r2SCAN run on hexagonal AlIn2Mg6 in P-62m, #189 finished: real part of the dielectric constant at a wavelength of 633 nm = -34, ε2 at 633 nm = 32